Zn₂(OH)₄·5H₂O (No. 1); r²SCAN+rVV10; formation energy -1.1 eV per atom